First-principles data

Within harmonic transition-state theory on r2SCAN+rVV10//rev-vdW-DF2, the reaction of adsorbed Rh(CH2CHCH2)3 with adsorbed O to give adsorbed Rh(CH2CHCH2)2 and adsorbed CH2CHCH2O on Rh(111) pre-covered with 10.2 O atoms per nm² (1.57 nm² cell) (remark: the same calculation in rev-vdW-DF2 missed its lab check on clean surfaces' barriers; an adsorbed state may be short-lived; only an estimate, as no saddle converged; the slab's lower magnetic state isn't used; may be too fast, as any rise to the separated fragments isn't counted) is found to have a log10 k_fwd (s⁻¹ per site, unit coverages) at 200 °C of 0.2 and a log10 k_fwd (s⁻¹ per site, unit coverages) at 300 °C of 2.6.

Within r2SCAN+rVV10, Al at the coincidence interface of Rh(111) with two sheets of graphene (most stable site, one solute atom per 0.81 nm², matched at 13:16 surface cells, rotated by 13.9°, graphene strained by -1.6% and -1.6%) (remark: an idealized interface, with no sites tried inside the graphene) is found to have a distance between the aluminum solute and its closest rhodium neighbor of 2.60 Å, a QTAIM charge of the Al solute of 2.20 e and a Voronoi volume of the Al solute of 13.2 Å3.

Within rev-vdW-DF2, the elementary step MoF6* → MoF5* + F* on the Si-terminated (110) surface of Mo3Si at a preadsorbed Si coverage of 8.9 nm⁻² (1.35 nm² cell) (remark: further bonds break past the saddle) is found to have a r(Mo···F) of the scissile bond in the transition structure of 2.58 Å, a magnitude of the imaginary frequency at the transition state in the rigid-slab approximation of 43 1/cm, a net Bader charge of the adsorbate at the transition state of -1.66 e and a ΔE_ZPE‡ for the forward reaction of 0.01 eV.

Within HSE06, interstitial Co in alpha-As2Te3 (C2/m) (remark: a lower state may be missing; this method missed its lab check) is found to have a most positive stable charge state of 2 e and a lowest thermodynamically stable charge state of -1 e.

Within harmonic transition-state theory on optB88-vdW//rev-vdW-DF2, the reaction Hf(CpH)(NH2)* → Hf(CpH)* + NH2* on Hf/N-terminated HfN(100) (remark: the same calculation in rev-vdW-DF2 missed its lab check on barriers) is found to have a log10(k1/s⁻¹), forward step, T = 200 °C of -0.1, a log10(k1/s⁻¹), forward step, T = 300 °C of 2.2, a log10(k1/s⁻¹), forward step, T = 400 °C of 3.8 and a log10 of the reverse rate constant in s⁻¹ at 300 °C, per site at unit coverages of 11.4.

Within HSE06 on r2SCAN geometries, a Ga atom (bonded to 4 O; 3.16 Å from the defect) at interstitial H (charge -1; as a hydroxyl; nearest metals Ga at 2.5 Å, Ga at 2.6 Å, In at 2.8 Å, In at 3.0 Å and In at 3.1 Å) in non-crystalline In-Ga oxide of metal composition In:Ga = 1:2 (remark: such values missed their lab check; a learned potential made the glass; metals trap two of the electrons, and in HSE06 such forms are almost never as stable as charge +1; includes a lasting rearrangement of the glass) is found to have a ⁷¹Ga C_Q of 17.6 MHz.

Within optB88-vdW//rev-vdW-DF2, dissociation of adsorbed SiF3N(CH3)2 into SiF2N(CH3)2* and F* on Si-terminated Mo5Si3(110) (remark: not checked against measurements) is found to have a ΔE_rxn (species adsorbed separately) of -0.56 eV.

Diffusion of O-site C via O vacancies in quartz-type GeO2 (path: the lowest for long-range travel, charge 0) was studied in HSE06 (remark: a rival form or path lies close; the supercell may bias an open shell's anisotropy; not checked against measurements), where its rate of change of the diffusion barrier with equibiaxial tensile strain in the (001) plane equals 22 meV/%, its min. dE_m/dε over orientations (uniaxial stress ∥ [100], tensile ε > 0) equals 0 meV/% and its highest change in migration barrier per unit tensile strain over all orientations, uniaxial stress along [100] equals 17 meV/%.

Within HSE06, substitutional Lu on the Hf site complexed with substitutional Sn on the Hf site in monoclinic HfO2 (in its lowest form at each charge) (remark: the supercell may bias an open shell's anisotropy; not checked against measurements) is found to have a formation enthalpy change ΔHf of the defect (q = +1, EF = E_VBM) at -1.5% hydrostatic volumetric strain of 154 meV, a formation enthalpy change ΔHf of the defect (q = +1, EF = E_VBM) at +1.5% hydrostatic volumetric strain of -175 meV, a formation enthalpy change of the defect in charge state +1 with -2% equibiaxial strain in the (001) plane, Fermi energy at the valence-band edge of 47 meV, a formation enthalpy change of the defect in charge state +1 with +2% equibiaxial strain in the (001) plane, Fermi energy at the valence-band edge of -197 meV, a formation energy relative to the unstrained crystal at -1% strain under [100] uniaxial stress, charge +1, Fermi energy at the valence band edge of 10 meV and a formation energy relative to the unstrained crystal at +1% strain under [100] uniaxial stress, charge +1, Fermi energy at the valence band edge of -27 meV.

Si2N2O (Cmc21, No. 36) (sinoite structure, axes c < b < a, in tension along [100], other stresses relaxed) was studied in r²SCAN, where its ε_trans along [010] at ε_axial = +15% equals -5.1 %, its ε_trans along [010] at ε_axial = +17.5% equals -5.9 %, its ε_trans along [010] at ε_axial = +20% equals -6.8 %, its ε_trans along [010] at ε_axial = +22.5% equals -7.5 %, its ε_trans along [010] at ε_axial = +25% equals -8.4 % and its ε_trans along [010] at ε_axial = +27.5% equals -9.1 %.

the reaction Ni(CH2CHCH2)(Cp)* → Ni(Cp)* + CH2CHCH2* on Si-terminated NiSi2(111) precovered with 15.6 Ni per nm² (1.15 nm² cell) was studied in rev-vdW-DF2 (remark: DFT didn't follow the whole path), where its r(Ni···C) of the scissile bond in the transition structure equals 2.10 Å, its magnitude of the imaginary frequency at the transition state in the rigid-slab approximation equals 74 1/cm, its net Bader charge of the adsorbate at the transition state equals -0.34 e and its ΔE_ZPE‡ for the forward reaction equals 0.02 eV.

Within HSE06, interstitial F near the interface of amorphous HfO2 on amorphous In3GaZn2O8 (0.6 Å into the amorphous HfO2 from interface 2, bonded to 1 Hf at charge +1, bonded to 2 Hf at charge -1) (remark: one site in one model; a metastable level; includes a wider rearrangement of the stack; involves a charge at which the stack's own anions bond to each other; not converged with the cell's size; this method missed its lab check; includes rebonding) is found to have an offset ΔQ of the potential energy minima in the configuration coordinate diagram, +1/0 of 18.1 amu^½ Å.

Substitutional Mg on the Ga site complexed with substitutional O on the As site in zinc blende GaAs (F-43m, No. 216) (in its lowest form at each charge) was studied in HSE06 (remark: a charge isn't stable at this strain), where its formation enthalpy change ΔHf of the defect (q = -1, EF = E_VBM) at +1.5% hydrostatic volumetric strain equals 81 meV and its change in defect formation energy at +2% biaxial strain in the (001) plane, most favorable orientation, charge state -1, Fermi level at the VBM equals -86 meV.

Sc on Hf's site next to a vacancy of O in HfZrO4 (Pc) (on the O site with 2 Hf + 1 Zr neighbours at a mean 2.11 Å, net spin 1 μB at charge +2 and 0 μB at charge +1) was studied in HISS, where its generalized coordinate change ΔQ, charge states +2/+1 equals 2.86 amu^½ Å and its max. atomic displacement, +2/+1 equals 0.19 Å.

An In atom (bonded to 6 O; 2.07 Å from the defect) at an O vacancy (charge +2; the missing O was bonded to 2 In and 2 Zn; nearest metals In at 2.1 Å, Zn at 2.4 Å, In at 2.6 Å, Zn at 2.8 Å and Zn at 2.8 Å) in amorphous oxide with a metal composition of In:Ga:Zn = 5:1:3 was studied in HSE06 on r2SCAN geometries (remark: such values missed their lab check, which had only other elements; a learned potential made the glass; includes a lasting rearrangement of the glass), where its C_Q (e²qQ/h) of ¹¹⁵In equals -281 MHz.

Ga on Zr's site next to a vacancy of O in monoclinic ZrO2 (P21/c) (charge 0, spin 1/2, on the O site with 3 Zr at a mean 2.09 Å, about C1 symmetry, nucleus: Ga with 5 O at 1.91 to 2.10 Å, part of the defect, 4.29 Å from the atom with the most spin) was studied in r2SCAN on HSE06 geometries (remark: this charge is never the stable one; the isotropic part lacks core polarization; in a test radical the isotropic part was over 25% off the all-electron value), where its A_iso(⁶⁹Ga) equals 521 MHz and its dipolar hyperfine coupling T(⁶⁹Ga) (A∥ = A_iso + 2T) equals 12.0 MHz.